First-principles data

| Formula | Space group | Case | measured | Method | Remark | Calculated Eg [eV] |
|---|---|---|---|---|---|---|
| HfSi3O8 | C2/m | - | - | HSEsol | - | 5.13 |
| VSeS | P-6m2, hexagonal | with the lattice vectors of WSeS | - | HSE03 | - | 0.00 |
| ScAlB2N4 | Pm, monoclinic | -3% strain applied along the [001] axis | - | r²SCAN0 | - | 4.36 |
| sapphire (alumina) | - | - | band gap 8.7 eV (α, single crystal) | GW (G₀W₀@PBE) | - | 8.84 |
| Ta2Nb2OSe7 | - | sheet | - | DFT-LDA | - | 0.00 |
| Hf3TiNb2N6 | C2/m, monoclinic | -1.5% strain applied along the [001] axis | - | GGA-PBEsol | - | 0.00 |
| BaPbHf2O6 | Amm2, orthorhombic | - | - | PBEsol+U | - | 3.52 |
| SiSn | P63mc | - | - | WC | doubtful: the gap is so narrow that the bands may be crossed or inverted | 0.12 |